Calculated properties

HfZr4Se10 (C2/m), sheet, 2 layers by r2SCAN+D3(BJ) => cleaving energy 0.38 J/m²